When the Zr<sub>3</sub>Mo/amorphous HfSiO<sub>4</sub> interface is calculated with r²SCAN (remark: a learned potential made the glass), the work function Φ of the detached electrode is 3.246 eV and the unrelaxed W<sub>ad</sub> is 2.662 J m⁻².